First-principles data

Formula, Space group, Case, Functional, Change in total cell magnetization due to one vacancy [Bohr magnetons]
Ca6Bi2S9, C2/c, neutral S vacancy, r²SCAN+rVV10, 0.00
Co1 Ge2 Mn2 Ni1, P21/m, neutral cobalt-site vacancy, r2SCAN meta-GGA, -1.33
Al1 N2 Sc1, R-3m, neutral nitrogen-site vacancy, r2SCAN meta-GGA, 0.00
Si9O2N6, P21, neutral N vacancy, r2SCAN meta-GGA, 1